formula	space group	case	theory	remark	result
amorphous SiO2 slab terminated with OH at an areal density of 4.1 nm⁻²	-	etch step (*O)Si(OH)3 + HCOOH(g) → *OH + Si(OCHO)(OH)3(g) (HCOOH breaking the last Si-O back bond; once the site has reacted with 2 H2O), at the Si atom initially coordinated to four O atoms at 1.61, 1.61, 1.63 and 1.65 Å, breaking the 1.63 Å bond, 1.45 nm² supercell	r2SCAN+rVV10	one patch of a glass that a learned potential made; one site of one small amorphous model; the surface is metastable, as it has a lower form	length of the newly formed O–H bond in the product 0.98 Å
clean α-Al2O3(0001) surface	-	surface Al atom (bonded to 5 O; 0.7 Å below the adsorbate-free surface's top heavy atom) beside intact adsorbed MgCp2, coverage = 0.73/nm2	PBEsol ΔSCF on r2SCAN+rVV10 geometries	its lab check passed, but had no case like this; partly dissociated, with a bond stretched by over 18%	Al 2p3/2 chemical shift referenced to the substrate's own Al 2p3/2 line -0.14 eV
O-site F dopant in low-density a-InGaZnO4 (5.53 g/cc)	-	n-type limit (EF at the CBM), chemical potentials set by ½F2 and ½O2, original first shell of the O site: Ga at 1.90 Å, In at 2.25, 2.25 and 2.32 Å	DD-PBE0	a learned potential made the glass; not checked against measurements; one site in one model; includes a lasting rearrangement of the glass; a lower form of another sort isn't counted	ΔEf (charge -1) 0.24 eV
amorphous Si3N4 with 4.3 NH2 and 4.3 NH per nm², carrying the product of Mo(CO)6 → Mo(CO)5* + CO	-	reaction Mo(CO)5* + H2 → Mo(CO)5(H2) (which leaves the surface), in-plane cell area 1.16 nm², pressure of the gas 10 Pa	transition-state theory on r2SCAN+rVV10	not checked against measurements; its edge-sharing tetrahedra may be unusually reactive; one patch of a glass that a learned potential made; the slab has a lower form	log10 of the net rate per site in s⁻¹ at 150 °C, for this reaction in the absence of competing ones -7.5; log10 of the net rate per site in s⁻¹ at 250 °C, for this reaction in the absence of competing ones -5.4; log10 of the net rate per site in s⁻¹ at 350 °C, for this reaction in the absence of competing ones -3.9; log10 of the net rate per site in s⁻¹ at 450 °C, for this reaction in the absence of competing ones -2.8
the gas-phase insertion SiHCl3 + SiH2 → SiH3SiCl3	-	-	r2SCAN-D4//ωB97X-D3(BJ)	the same calculation in ωB97M-V missed its lab check on activation energies; part of the path wasn't followed, so the barrier may be higher	singlet TS enthalpy at 298 K with respect to the isolated reactants (step 2 of 2) -34.6 kJ mol⁻¹
pair of neutral O and Si atoms in vacuum	-	lowest electronic state found, unrestricted calculation	scalar-relativistic r2SCAN	-	expectation value of the total spin-squared operator S² at r = 0.1 Å 6.00; expectation value of the total spin-squared operator S² at r = 0.125 Å 2.00; expectation value of the total spin-squared operator S² at r = 0.15 Å 2.00; expectation value of the total spin-squared operator S² at r = 0.2 Å 2.01; expectation value of the total spin-squared operator S² at r = 0.25 Å 2.01; expectation value of the total spin-squared operator S² at r = 0.3 Å 2.01
CNH2* → CNH* + H* on the Al-terminated RuAl(100) surface	-	-	harmonic transition-state theory on RPBE//rev-vdW-DF2	-	log10 kf(200 °C) in s⁻¹ 4.7; log10 kf(300 °C) in s⁻¹ 6.2; log10 kf(400 °C) in s⁻¹ 7.2; log10 of the reverse rate constant in s⁻¹ at 300 °C, per site at unit coverages 1.3
cyclic surface species [CH(SiCl)CHCHCHCH] on the Si termination of TaSi2(10-12)	-	-	rev-vdW-DF2	-	d_min(Si–Ta), adsorbate Si to surface Ta 2.63 Å; shortest adsorbate-surface Si-Si bond length 2.67 Å; d_min(C–Si), adsorbate C to surface Si 1.93 Å; d_min(C–Ta), adsorbate C to surface Ta 2.77 Å; d(Cl–Si) in the adsorbate 2.16 Å; d(Si–C) in the adsorbate 1.95 Å
gaseous LaCl2(OMe)	-	name: dichloro(methoxo)lanthanum	ωB97M-V without VV10//ωB97X-D3(BJ)	-	permanent dipole moment 4.14 D
gaseous SnMeBr3	-	name: tribromo(methyl)tin	B2GP-PLYP-D3(BJ)//ωB97X-D3(BJ)	not checked against measurements	vertical ionization energy 10.40 eV; IE_ad 9.80 eV; vertical first electron affinity 0.67 eV; EA (adiabatic) 1.94 eV; vertical photodetachment energy of the anion 3.05 eV
loss of one H atom from adsorbed CHOH to the Ru(0001) surface, leaving COH* and H*	-	-	optB88-vdW//rev-vdW-DF2	the same calculation in rev-vdW-DF2 missed its lab check; the saddle is mainly another motion than the bond's breaking	activation energy from the adsorbed reactant 0.22 eV
(111)-oriented CoSi2 with a bare surface ending in the atomic planes Si, Co, Si	-	C atom (in C8H21N2Si; bonded to 2 H, N and C; one of 4 alike) of reacted SiH2(NEt2)2 (split into C8H21N2Si (on Co and Si) and H (on Co)), coverage = 0.91/nm2	r2SCAN on r2SCAN+rVV10 geometries	other products may be lower	Bader charge on C in the ground state 0.26 e; net Bader charge of the core-ionized carbon atom, core-hole charge included -0.78 e; ΔN_Bader of the adsorbate (core-hole state minus ground state, overestimates charge transfer) 0.50; spread of the C 1s initial-state shifts across like atoms (highest minus lowest) 0.12 eV
amorphous In-Ga-Zn oxide (In:Ga:Zn = 2:2:1)	-	O atom (bonded to 1 In, 1 Ga and 2 Zn at 1.91 to 2.14 Å), defect-free, quenched sample 1	HSE06 on r2SCAN geometries	such values missed their lab check; a learned potential made the glass	nuclear quadrupole coupling constant C_Q of ¹⁷O 2.13 MHz
gaseous ZrCl3	-	name: zirconium trichloride	PBE0-D3(BJ)//ωB97X-D3(BJ)	not checked against measurements	IE_ad 7.81 eV; vertical first electron affinity 1.15 eV
amorphous oxide with a metal composition of In:Ga:Zn = 1:3:2	-	O atom (bonded to 3 Ga and 1 Zn; 3.77 Å from the defect) at an O vacancy holding two H (charge +2; as one H on metal and a hydroxyl; the missing O was bonded to 1 In, 1 Ga and 2 Zn; nearest metals Ga at 1.7 Å, Zn at 2.1 Å, Zn at 2.3 Å, In at 2.8 Å and Ga at 3.5 Å)	DFT (r2SCAN)	not checked against measurements; a learned potential made the glass; without the cell's charged background, about 0.2 eV higher per unit of positive charge; with the core hole its sign may differ	ΔEB(O 1s, initial state) with respect to the pristine-film O average 0.91 eV; initial-state O 1s core-level shift (CLS) from the same atom's binding energy in the pristine structure 0.17 eV
BaCuAs	P63/mmc	r2SCAN structure	r2SCAN+SOC	without dispersion, so weakly bound layers or chains may lie too far apart; its Fermi surface is small, so slight doping could change this greatly; it has a gap, or nearly one, in some functional, so may be no metal	vF (Fermi-surface average) 3.39 ×10⁵ m/s